{"formula": "reaction Ru(dmpd)2* → Ru(dmpd)* + dmpd* on Ru(0001) precovered with 7.5 O per nm²", "case": "1.59 nm² cell, dmpd: 2,4-dimethylpentadienyl", "xc": "harmonic transition-state theory on optB88-vdW//rev-vdW-DF2", "remark": "the same calculation in rev-vdW-DF2 missed its lab check on clean surfaces' barriers; the barrier may be far too high, as the path may not begin at the reactant's lowest pose; any barrier to entering the layer is left out; DFT didn't follow the whole path; the saddle is mainly another motion than the bond's breaking; may be too fast, as any rise to the separated fragments isn't counted", "log10(reaction probability per collision from the gas) at 300 °C, site blocking by the layer ignored": -1.5}
{"formula": "decomposition of *CH3OH to *CH3 and *OH on CH2CHCH2-modified Mo(321) (CH2CHCH2 coverage 2.7 nm⁻²)", "case": "A = 1.11 nm²", "xc": "harmonic transition-state theory on RPBE//rev-vdW-DF2", "remark": "a structure isn't fully relaxed; any barrier to entering the layer is left out", "log10(reaction probability per collision from the gas) at 300 °C, site blocking by the layer ignored": -9.6}